Simulation summary

We ran GGA-PBEsol on Sc₄Ru in I4/m, No. 87 and found that its atomic volume is 20.7 Å^3/atom.

When TiPdPtIn in F-43m is calculated with r2SCAN meta-GGA, the formation energy is -0.72 eV atom⁻¹.

We ran GGA-PBEsol on Y₂ZrAl₆ in P6/mmm, No. 191 and found that its lowest optical phonon frequency at Γ (imaginary shown as negative) is 128.9 cm^-1, its ab-plane electron-phonon resistivity at 300 K is 31.61 uOhm cm, its ρ_ph(300 K) along c is 9.065 uOhm cm, its electron-phonon coupling parameter is 0.239 and its electron mean free path (EMFP) at 300 K is 10.62 nm.

When CaMgAsH in P4/nmm, No. 129 is calculated with mBJ, the calculated minimum direct band gap is 1.958 eV.

When LuInC3N6 in R3c is calculated with rev-vdW-DF2, the alloy formation enthalpy from the R-3c parent compounds Lu₂C₃N₆ and In₂C₃N₆ is 6.734 meV atom⁻¹.

We ran GGA-PBEsol on CaLa2TiO6 in R3 and found that its atomic volume is 13.5 Å^3/atom.

When Al₃NAs₂ in I-4m2, No. 119 (+1.5% [110] uniaxial strain, lateral dimensions fixed) is calculated with GLLB-SC, the calculated minimum direct band gap is 1.164 eV.

When SrScZn2Ga2 in P-3m1 (on the lattice of SrYZn2Ga2) is calculated with r²SCAN+rVV10, the calculated band gap E_g is 0.00 eV.